DFT results

Formula; Space group; Case; Method; Magnetic moment [μB/atom]
RuNO2F6; Cmmm; at 6 GPa; M06-2X; 0.3